1. SnSe2 (tin(IV) selenide) [Fd-3m]: rSCAN calculated minimum direct band gap 0.781 eV; vs experiment: SnSe2 (phase not stated): smallest direct gap = 1.97 eV (single crystal, 77 K, allowed direct transitions, n-type, optical absorption)
2. PO2 [Im-3]: HSE06+D3(BJ) calculated minimum direct band gap 4.977 eV, median energy of optical transitions 9.936 eV
3. tetragonal tungstic oxide [P4/nmm], +2.25% shear deformation between [100] and [001]: HSE calculated minimum direct band gap 1.730 eV, strain-induced change in total energy 1.385 meV atom⁻¹, shear stress τ 1.412 GPa; vs experiment: unstrained WO3 (P21/c): smallest direct gap = 3.5 eV (direct optical gap, photoelectrochemical)
4. Mg7Se5Te2 [R3m], uniaxial strain ∥ [11-20]: +2%: HSE calculated minimum direct band gap 2.377 eV